trivalent silicon center bonded to two Si and one O near the interface of (001) silicon with a SiO2 interlayer capped by HfO2 (model 2), 0.5 Å into the Si from interface 1, the upper (001) face of Si against SiO2, total charge -1, reaction: Si-H + H in a bond of the channel → bare Si + H2 by DFT (r2SCAN) (remark: one path at one site in one model; the bonds that change differ from those named; an end point may not be fully relaxed; the products have a lower arrangement; the same calculation in HSE06 missed its lab check) → energy of the final state relative to the neutral dangling bond alone, H2 in the gas and an electron at the conduction edge of Si 0.13 eV